Simulation summary

Within r2SCAN on r2SCAN+rVV10 geometries, one Cl2 molecule in amorphous organosilicate dielectric (SiCOH) averaging 0.67 methyl groups per silicon atom (simulated as Si27C18O45H54) (remark: not checked against measurements; the glass is a bond-switching model; for the intact gas, which may also react with the glass) is found to have an insertion energy at the most favorable site (from the gas phase, negative when bound, median across 5 cells) of -0.14 eV.